Cr on Mo's site in 2H-MoS2 (space group P63/mmc) was studied in DD-RSH-CAM (remark: this method missed its lab check on levels), where its emission width at 300 K (hole capture at charge -1) equals 0.19 eV.
Within DD-RSH-CAM, the point defect Bi_{Zn} in ZnInGaO₄ (indium gallium zinc oxide) (space group R3m, no. 160) is found to have an emission width at 300 K (hole capture at charge +1) of 0.61 eV.
Within HSE, the point defect P_{Al} in CuAu-ordered GaAlAs₂ (space group P-4m2, no. 115) (chemically ordered alloy) (remark: a charge may not be stable) is found to have an emission width at 300 K (electron capture at charge +2) of 0.25 eV.
Within HSE, Sn on Se's site in alpha-GeSe (space group Pnma) (remark: a charge may not be stable) is found to have an emission width at 300 K (hole capture at charge -1) of 0.24 eV.
The point defect Cu_{Si} in low quartz (silica) was studied in DD-RSH-CAM (remark: this method missed its lab check on levels), where its emission width at 300 K (hole capture at charge -2) equals 0.87 eV.
Ir on Ge's site in GeSi3 (space group P-4m2) (an ordered alloy) was studied in DD-RSH-CAM (remark: this method missed its lab check on levels), where its emission width at 300 K (electron capture at charge +1) equals 0.19 eV.
Within DD-RSH-CAM, the point defect La_{Ba} in tetragonal perovskite barium titanate (remark: the perfect host is probably unstable at 0 K; this method missed its lab check on levels) is found to have an emission width at 300 K (hole capture at charge 0) of 0.75 eV.
Within HSE, the point defect Mn_{Ta} in B-tantalum pentoxide (space group C2/c, no. 15) (remark: this method missed its lab check on levels) is found to have an emission width at 300 K (hole capture at charge -2) of 0.74 eV.
The point defect Ruᵢ in 2H-tungsten diselenide (space group P6₃/mmc, no. 194) was studied in HSE (remark: a lower state may be missing; this method missed its lab check on levels), where its emission width at 300 K (electron capture at charge +1) equals 0.18 eV.
Within DD-RSH-CAM, the point defect Ruᵢ in gamma-indium monoselenide (space group R3m, no. 160) (remark: a lower state may be missing; this method missed its lab check on levels) is found to have an emission width at 300 K (electron capture at charge +1) of 0.28 eV.
Within DD-RSH-CAM, the point defect Cd_{Si} in 3C-silicon carbide is found to have an emission width at 300 K (electron capture at charge 0) of 0.35 eV.
Within DD-RSH-CAM, the point defect C_{Al} in alpha-alumina (space group R-3c, no. 167) (remark: this method missed its lab check on levels) is found to have an emission width at 300 K (hole capture at charge 0) of 1.20 eV.
Within DD-RSH-CAM, the point defect Sb_{Ga} in GaP (gallium phosphide) is found to have an emission width at 300 K (electron capture at charge +2) of 0.33 eV.
Within HSE, the point defect Se_{N} in h-boron nitride (space group P6₃/mmc, no. 194) (remark: this method missed its lab check on levels) is found to have an emission width at 300 K (hole capture at charge 0) of 0.58 eV.
Fe on C's site in C (space group Fd-3m) was studied in DD-RSH-CAM (remark: this method missed its lab check on levels), where its emission width at 300 K (hole capture at charge -1) equals 0.45 eV.
Nb on In's site in InAl7N8 (space group Cm) (an ordered alloy) was studied in DD-RSH-CAM, where its emission width at 300 K (hole capture at charge +1) equals 0.62 eV.
Within DD-RSH-CAM, the point defect In_{Zr} in zircon-type ZrSiO₄ (remark: a lower state may be missing; a charge may not be stable; this method missed its lab check on levels) is found to have an emission width at 300 K (electron capture at charge 0) of 0.84 eV.
Within HSE, Na on Mg's site in MgAl2O4 spinel (space group Fd-3m) (remark: a lower state may be missing; not checked against measurements) is found to have an emission width at 300 K (electron capture at charge 0) of 0.81 eV.
Within HSE, the point defect Ir_{Ti} in rutile titanium dioxide (space group P4₂/mnm, no. 136) is found to have an emission width at 300 K (electron capture at charge +1) of 0.59 eV.
The point defect Ruᵢ in cubic yttrium oxide (space group Ia-3, no. 206) was studied in HSE (remark: a lower state may be missing; this method missed its lab check on levels), where its emission width at 300 K (hole capture at charge +1) equals 0.76 eV.
Within DD-RSH-CAM, the point defect Nb_{Zr} in polar orthorhombic zirconia (remark: this method missed its lab check on levels) is found to have an emission width at 300 K (hole capture at charge 0) of 0.72 eV.
Within HSE, the point defect La_{Al} in GaAl₇N₈ (space group Cm, no. 8) (chemically ordered alloy, 2a site, 4 N neighbors, mean bond length 1.90 Å) is found to have an emission width at 300 K (electron capture at charge +1) of 0.56 eV.
Within DD-RSH-CAM, Cr on Ga's site in beta-Ga2O3 (space group C2/m) (on the 4i site with 6 O neighbours at a mean 2.00 Å) (remark: a charge may not be stable; this method missed its lab check on levels) is found to have an emission width at 300 K (electron capture at charge +1) of 0.78 eV.
The point defect H_{N} in ScAl₇N₈ (space group Cm, no. 8) (ordered alloy, Wyckoff position 4b coordinated by 3 Al and 1 Sc atoms at 1.91 Å on average) was studied in DD-RSH-CAM (remark: a charge may not be stable), where its emission width at 300 K (hole capture at charge +1) equals 0.78 eV.
The point defect B_{Si} in α-silicon nitride (6c Wyckoff site, 4 N neighbors, mean distance 1.73 Å) was studied in HSE (remark: not checked against measurements), where its emission width at 300 K (electron capture at charge 0) equals 0.68 eV.
Within DD-RSH-CAM, the point defect Taᵢ in AlAs (aluminum arsenide) (remark: a lower state may be missing; this method missed its lab check on levels) is found to have an emission width at 300 K (hole capture at charge +1) of 0.26 eV.
Within DD-RSH-CAM, the point defect Crᵢ in B₄C (boron carbide) (space group Cm, no. 8) (remark: a lower state may be missing; this method missed its lab check on levels) is found to have an emission width at 300 K (electron capture at charge +2) of 0.31 eV.
Within HSE, the point defect Bi_{Ga} in GaN (gallium nitride) is found to have an emission width at 300 K (electron capture at charge +2) of 0.56 eV.
The point defect Ruᵢ in In₄AsP₃ (space group P-43m, no. 215) (chemically ordered alloy) was studied in DD-RSH-CAM (remark: a lower state may be missing; this method missed its lab check on levels), where its emission width at 300 K (hole capture at charge 0) equals 0.30 eV.
Within DD-RSH-CAM, the point defect Taᵢ in zinc-blende GeSi (remark: a lower state may be missing; this method missed its lab check on levels) is found to have an emission width at 300 K (electron capture at charge +1) of 0.20 eV.
Within HSE, S on F's site in CaF2 (space group Fm-3m) (remark: not checked against measurements) is found to have an emission width at 300 K (hole capture at charge -1) of 0.73 eV.
Within HSE, the point defect N_{Se} in GeAsSe (space group Pnna, no. 52) (remark: not checked against measurements) is found to have an emission width at 300 K (electron capture at charge 0) of 0.35 eV.